Simulation summary

With r²SCAN+D3(BJ), we obtain for substitutional scandium on the titanium site (Sc_Ti) in trigonal ordered Hf0.5Ti0.5S2 (P-3m1) (substitution level 1/4) a unit cell dimension a of 3.557 angstrom, a unit-cell parameter c of 11.38 angstrom, a ⟨dNN⟩ (dopant site, 6-fold coordination) of 2.543 angstrom and a volume change per atom of 0.565 %.